1. surface-bound MoO₂Br on silicon-terminated Mo₃Si(110): rev-vdW-DF2 minimum bond length from adsorbed-species molybdenum to surface silicon 2.46 Å, nearest-neighbor distance from adsorbate Mo to surface Mo 2.66 Å, minimum bond length from adsorbed-species bromine to surface silicon 2.88 Å, minimum bond length from adsorbed-species bromine to surface molybdenum 3.11 Å, minimum bond length from adsorbed-species oxygen to surface silicon 1.72 Å, minimum bond length from adsorbed-species oxygen to surface molybdenum 2.22 Å
2. MoO₂Cl₂* on Si-terminated tetragonal MoSi₂(112) with O* preadsorbed at 12.1 nm⁻², surface cell area 1.24 nm²: rev-vdW-DF2 (remark: the surface itself rearranges; an adsorbed state may be short-lived; it may split as it lands; the layer has a lower arrangement that the search missed; may include a further rebuilding of the surface) minimum bond length from adsorbed-species molybdenum to surface silicon 3.12 Å, minimum bond length from adsorbed-species oxygen to surface silicon 1.74 Å, maximum Mo–Cl bond distance in the adsorbate 2.25 Å, maximum Mo–O bond distance in the adsorbate 1.83 Å
3. MoH2(cyclo[CCHCHCHCH])Cp adsorbed on Si-terminated Mo5Si3(110): rev-vdW-DF2 minimum bond length from adsorbed-species molybdenum to surface silicon 2.59 Å, nearest-neighbor distance from adsorbate Mo to surface Mo 3.24 Å, minimum bond length from adsorbed-species carbon to surface molybdenum 2.24 Å, minimum bond length from adsorbed-species hydrogen to surface molybdenum 1.91 Å, minimum bond length from adsorbed-species hydrogen to surface silicon 1.78 Å, maximum Mo–C bond distance in the adsorbate 2.34 Å
4. MoCl5 adsorbed on Mo(110) precovered with 10.7 Si per nm², 1.12 nm² cell: rev-vdW-DF2 (remark: an adsorbed state may be short-lived; it may split as it lands) minimum bond length from adsorbed-species molybdenum to surface silicon 2.48 Å, minimum bond length from adsorbed-species chlorine to surface silicon 2.21 Å, maximum Mo–Cl bond distance in the adsorbate 2.54 Å